Computed values

Q: What does r²SCAN give for CsCl-type ScAl(110) with one adsorbed F atom per cell (128 Å² surface cell) (remark: the bare face reconstructs in this cell)?
A: The average Sc–F bond length between deposited atoms and the substrate is 2.05 Å.